DFT results

interstitial O near the interface of amorphous Al2O3 on bixbyite In2O3(001), 2.7 Å into the amorphous Al2O3 from interface 2, bonded to 1 Al + 1 In + 1 O at charge +2, bonded to 2 Al + 2 In at charge -2 by TASK (remark: one site in one model; shallow levels aren't counted; includes a wider rearrangement of the stack; the defect moves or rebonds away from this site; its depth differs with its charge) -> most stable charge state for E_F at the bixbyite In2O3 VBM 2 e, lowest-energy charge state when the Fermi level lies at the conduction band edge of bixbyite In2O3 -2 e